Simulation summary

Crystal & Symmetry & Theory & Calculated band-gap energy [eV] \\
\hline
Rb$_{16}$HgZn$_4$P$_8$ & R$\bar{3}$m & DFT-HSE06 & 1.55 \\
BaPt & Fm-3m & r²SCANh & 0.82 \\
RhBO3 & R-3c & DFT-HSE06 & 3.14 \\
CaAl$_2$O$_4$ & Fd$\bar{3}$m & DFT-HSE06 & 5.95 \\